DFT results

[r²SCAN] Ba2PtNpO6 (C2/m): electron mass (along b) = 1.2 m_e, electron mass (along c) = 1.4 m_e
[r2SCAN+U+rVV10] CsTl2FeCl5 (I4/mcm): electron mass (in the ab plane) = 10 m_e, electron mass (along c) = 6.6 m_e
[r2SCAN+rVV10] Cm4O3Br4 (Pmm2): electron mass (along b) = 1.5 m_e, electron mass (along a) = 1.7 m_e, electron mass (along c) = 14 m_e
[r2SCAN+rVV10] C18H13BrN2O2 (Pc): electron mass (normal to the bc plane) = 1.6 m_e, electron mass (along b) = 4.1 m_e, electron mass (along c) = 10 m_e
[r²SCAN] RaGa(BO3)F2 (P63/m): electron mass (in the ab plane) = 0.44 m_e, electron mass (along c) = 0.45 m_e
[r²SCAN] Na2CuPt2O6 (C2/m): electron mass (at 11° from [10−1]) = 10 m_e, electron mass (at 8° from [101]) = 16 m_e, electron mass (along b) = 25 m_e
[r2SCAN+rVV10] SrIn2Se4 (Cccm): electron mass (along a) = 0.19 m_e, electron mass (along c) = 0.56 m_e, electron mass (along b) = 0.97 m_e
[r2SCAN+rVV10] Rb2TaCl6 (I4/mmm): electron mass (in the ab plane) = 2.3 m_e, electron mass (along c) = 1.3 m_e